Task: estimate the DFT (LDA) result for TlSe-type In0.5Ga0.5Se.
Answer: formation energy -0.5 eV/atom

Q: What does optB88-vdW give for Sr2LaYO8 [Cm]?
A: The formation energy is -2.7 eV/atom.

Task: estimate the optB88-vdW result for Al5Co2Ru3 [No. 10] (remark: doubtful: it includes the strain energy of another functional's geometry).
Answer: formation energy -0.6 eV/atom

Q: What does hybrid DFT (HSE06) give for Mo8V [No. 139] (remark: doubtful: it includes the strain energy of another functional's geometry)?
A: The formation energy is -0.1 eV/atom.